Calculated properties

Task: estimate the harmonic transition-state theory on optB88-vdW//rev-vdW-DF2 result for the step Al(CH3)2Cl(ad) + [Ni(tmeda)Cl2](ad) → Al(CH3)2Cl2(ad) + [Ni(tmeda)Cl](ad) at the Al/Ni-terminated (110) face of NiAl (tmeda: tetramethylethylenediamine) (remark: the same calculation in rev-vdW-DF2 missed its lab check on barriers; the path may rise further; only an estimate, as no saddle converged; further bonds break past the saddle).
Answer: log10 of the forward rate constant in s⁻¹ (200 °C, per site at unit coverages) 4.9, log10 of the forward rate constant in s⁻¹ (300 °C, per site at unit coverages) 6.0, log10 of the forward rate constant in s⁻¹ (400 °C, per site at unit coverages) 6.8 and log10 of the backward rate constant in s⁻¹ (300 °C, per site at unit coverages) -2.0

Q: What does harmonic transition-state theory on optB88-vdW//rev-vdW-DF2 give for the surface step Rh(CH2CHCH2)2* + O* → Rh(CH2CHCH2)* + CH2CH(CH2)O* on the (211) face of rhodium (remark: the same calculation in rev-vdW-DF2 missed its lab check on barriers; the path may rise further; a much lower path may exist; only an estimate, as no saddle converged)?
A: The log10 of the forward rate constant in s⁻¹ (200 °C, per site at unit coverages) is -13.2, the log10 of the forward rate constant in s⁻¹ (300 °C, per site at unit coverages) is -8.6, the log10 of the forward rate constant in s⁻¹ (400 °C, per site at unit coverages) is -5.4 and the log10 of the backward rate constant in s⁻¹ (300 °C, per site at unit coverages) is -0.3.

Q: What does harmonic transition-state theory on RPBE//rev-vdW-DF2 give for the H-transfer step from adsorbed C2H6 to the Ir(111) surface, C2H6* → C2H5* + H* (remark: the reactant is unbound in this method, so this means little)?
A: The log10 of the forward rate constant in s⁻¹ (200 °C) is 4.2, the log10 of the forward rate constant in s⁻¹ (300 °C) is 5.5 and the log10 of the forward rate constant in s⁻¹ (400 °C) is 6.4.

Q: What does harmonic transition-state theory on RPBE//rev-vdW-DF2 give for CHOH* dissociation into CH* and OH* on Ru(10-11)?
A: The log10 of the forward rate constant in s⁻¹ (200 °C) is 9.3, the log10 of the forward rate constant in s⁻¹ (300 °C) is 10.0, the log10 of the forward rate constant in s⁻¹ (400 °C) is 10.4 and the log10 of the backward rate constant in s⁻¹ (300 °C, per site at unit coverages) is -4.5.

Q: What does harmonic transition-state theory on optB88-vdW//rev-vdW-DF2 give for HCOOH* → COOH* + H* on Mo(110) precovered with 2.7 CH2CHCH2/nm² (simulation cell of 1.12 nm² in the surface plane) (remark: the same calculation in rev-vdW-DF2 missed its lab check on clean surfaces' barriers)?
A: The log10 of the forward rate constant in s⁻¹ (200 °C) is 11.4, the log10 of the forward rate constant in s⁻¹ (300 °C) is 11.8, the log10 of the forward rate constant in s⁻¹ (400 °C) is 12.0 and the log10 of the backward rate constant in s⁻¹ (300 °C, per site at unit coverages) is 4.4.

Task: estimate the harmonic transition-state theory on rev-vdW-DF2 result for the dissociation of adsorbed Al(C2H5)3 into adsorbed Al(C2H5)2 and C2H5 on Al-terminated θ-CuAl2(001) with 2.2 preadsorbed acetylacetonate ligands per nm² (1.83 nm² cell, acac: acetylacetonate) (remark: this method missed its lab check on clean surfaces' barriers; the surface itself rearranges; the layer rearranges into a higher form than its reference, and a lower one may exist; the layer has a lower arrangement that the search missed; only an estimate, as no saddle converged; may be too fast, as any rise to the separated fragments isn't counted).
Answer: log10 of the forward rate constant in s⁻¹ (200 °C) 5.3, log10 of the forward rate constant in s⁻¹ (300 °C) 6.3 and log10 of the forward rate constant in s⁻¹ (400 °C) 7.1

Task: estimate the harmonic transition-state theory on RPBE//rev-vdW-DF2 result for the H-transfer step from adsorbed CH3NC to the Ni(111) surface, CH3NC* → CH2NC* + H*.
Answer: log10 of the forward rate constant in s⁻¹ (200 °C) -4.0, log10 of the forward rate constant in s⁻¹ (300 °C) -1.4, log10 of the forward rate constant in s⁻¹ (400 °C) 0.5 and log10 of the backward rate constant in s⁻¹ (300 °C, per site at unit coverages) 3.0

Task: estimate the harmonic transition-state theory on rev-vdW-DF2 result for the reaction C2* → 2 C* on Si-terminated CoSi2(111) (remark: this method missed its lab check on barriers; the saddle has no imaginary mode on a rigid slab; the barrier may be too low, as DFT didn't follow the whole path).
Answer: log10 of the forward rate constant in s⁻¹ (200 °C) -10.0, log10 of the forward rate constant in s⁻¹ (300 °C) -6.0 and log10 of the forward rate constant in s⁻¹ (400 °C) -3.2

Task: estimate the harmonic transition-state theory on rev-vdW-DF2 result for Al(C2H5)2F* → Al(C2H5)2* + F* on the Al-terminated RuAl(100) surface (remark: this method missed its lab check on barriers).
Answer: log10 of the forward rate constant in s⁻¹ (200 °C) 3.0, log10 of the forward rate constant in s⁻¹ (300 °C) 4.9, log10 of the forward rate constant in s⁻¹ (400 °C) 6.2, log10 of the backward rate constant in s⁻¹ (300 °C, per site at unit coverages) 10.8 and log10 of the reaction probability per collision from the gas (300 °C) 0.0

Task: estimate the harmonic transition-state theory on RPBE//rev-vdW-DF2 result for (CH3)3CNH2* → (CH3)3CNH* + H* on the Mo/Si-terminated (110) surface of tetragonal MoSi2.
Answer: log10 of the forward rate constant in s⁻¹ (200 °C) -2.1, log10 of the forward rate constant in s⁻¹ (300 °C) 0.4, log10 of the forward rate constant in s⁻¹ (400 °C) 2.2, log10 of the backward rate constant in s⁻¹ (300 °C, per site at unit coverages) 4.0 and log10 of the reaction probability per collision from the gas (300 °C) -13.9

Q: What does harmonic transition-state theory on r2SCAN+rVV10//rev-vdW-DF2 give for the reaction cyclo[CCCHCHCHCH]* → CHCHCHCHCC* on Mo/N-terminated β-Mo2N(001) (remark: the same calculation in rev-vdW-DF2 missed its lab check on barriers)?
A: The log10 of the forward rate constant in s⁻¹ (200 °C) is -1.2, the log10 of the forward rate constant in s⁻¹ (300 °C) is 1.3, the log10 of the forward rate constant in s⁻¹ (400 °C) is 3.1 and the log10 of the backward rate constant in s⁻¹ (300 °C) is 3.1.

Task: estimate the harmonic transition-state theory on rev-vdW-DF2 result for OH* + * → H* + O* on Al/Ir-terminated IrAl(110), with * a surface site (remark: this method missed its lab check on barriers).
Answer: log10 of the forward rate constant in s⁻¹ (200 °C) 5.2, log10 of the forward rate constant in s⁻¹ (300 °C) 6.5, log10 of the forward rate constant in s⁻¹ (400 °C) 7.4 and log10 of the backward rate constant in s⁻¹ (300 °C, per site at unit coverages) 1.8

Q: What does harmonic transition-state theory on optB88-vdW//rev-vdW-DF2 give for the reaction Al(N(CH3)2)Br* → Al(N(CH3)2)* + Br* on Al-terminated γ-TiAl(110) (remark: the same calculation in rev-vdW-DF2 missed its lab check on barriers)?
A: The log10 of the forward rate constant in s⁻¹ (200 °C) is 4.7, the log10 of the forward rate constant in s⁻¹ (300 °C) is 6.0, the log10 of the forward rate constant in s⁻¹ (400 °C) is 7.0 and the log10 of the backward rate constant in s⁻¹ (300 °C, per site at unit coverages) is 12.8.

Task: estimate the harmonic transition-state theory on r2SCAN+rVV10//rev-vdW-DF2 result for the reaction Ti(N(CH3)2)2Cl* → Ti(N(CH3)2)2* + Cl* on N/Ti-terminated TiN(100) (remark: the same calculation in rev-vdW-DF2 missed its lab check on barriers).
Answer: log10 of the forward rate constant in s⁻¹ (200 °C) 2.5, log10 of the forward rate constant in s⁻¹ (300 °C) 4.3, log10 of the forward rate constant in s⁻¹ (400 °C) 5.6 and log10 of the backward rate constant in s⁻¹ (300 °C, per site at unit coverages) 9.1

Task: estimate the harmonic transition-state theory on r2SCAN+rVV10//rev-vdW-DF2 result for the reaction SiHI2* → SiI2* + H* on Si-terminated ZrSi2(021) (axes c < a < b) (remark: the same calculation in rev-vdW-DF2 missed its lab check on barriers).
Answer: log10 of the forward rate constant in s⁻¹ (200 °C) 7.3, log10 of the forward rate constant in s⁻¹ (300 °C) 8.3, log10 of the forward rate constant in s⁻¹ (400 °C) 9.0 and log10 of the backward rate constant in s⁻¹ (300 °C, per site at unit coverages) 3.9

Q: What does harmonic transition-state theory on optB88-vdW//rev-vdW-DF2 give for Al(CH3CH(CH2)CH3)Cl* → Al(CH3CH(CH2)CH3)* + Cl* on the Al/Sc-terminated Al3Sc(111) surface (remark: the same calculation in rev-vdW-DF2 missed its lab check on barriers)?
A: The log10 of the forward rate constant in s⁻¹ (200 °C) is 11.0, the log10 of the forward rate constant in s⁻¹ (300 °C) is 11.3, the log10 of the forward rate constant in s⁻¹ (400 °C) is 11.6 and the log10 of the backward rate constant in s⁻¹ (300 °C, per site at unit coverages) is 11.5.

Q: What does harmonic transition-state theory on RPBE//rev-vdW-DF2 give for scission of surface-bound CH2CCH into surface-bound CH2C and CH on the Al/Rh termination of RhAl(110)?
A: The log10 of the forward rate constant in s⁻¹ (200 °C) is -5.5, the log10 of the forward rate constant in s⁻¹ (300 °C) is -2.3, the log10 of the forward rate constant in s⁻¹ (400 °C) is 0.0 and the log10 of the backward rate constant in s⁻¹ (300 °C, per site at unit coverages) is 7.9.

Q: What does harmonic transition-state theory on r2SCAN+rVV10//rev-vdW-DF2 give for the reaction ScCl* → Sc* + Cl* on Sc/Si-terminated ScSi(010) (axes c < a < b) (remark: the same calculation in rev-vdW-DF2 missed its lab check on barriers; the program warned about an electronic state)?
A: The log10 of the forward rate constant in s⁻¹ (200 °C) is 3.7, the log10 of the forward rate constant in s⁻¹ (300 °C) is 5.3, the log10 of the forward rate constant in s⁻¹ (400 °C) is 6.4 and the log10 of the backward rate constant in s⁻¹ (300 °C, per site at unit coverages) is 11.6.

Task: estimate the harmonic transition-state theory on optB88-vdW//rev-vdW-DF2 result for the reaction CHCHCCHC* → CHCCHC* + CH* on Co(0001) (remark: the same calculation in rev-vdW-DF2 missed its lab check on barriers).
Answer: log10 of the forward rate constant in s⁻¹ (200 °C) 1.0, log10 of the forward rate constant in s⁻¹ (300 °C) 3.2, log10 of the forward rate constant in s⁻¹ (400 °C) 4.7 and log10 of the backward rate constant in s⁻¹ (300 °C, per site at unit coverages) 3.7

Q: What does harmonic transition-state theory on RPBE//rev-vdW-DF2 give for the reaction CO2* → CO* + O* on Si-terminated NiSi2(111) (remark: the reactant is unbound in this method, so this means little)?
A: The log10 of the forward rate constant in s⁻¹ (200 °C) is 9.3, the log10 of the forward rate constant in s⁻¹ (300 °C) is 10.3 and the log10 of the forward rate constant in s⁻¹ (400 °C) is 10.9.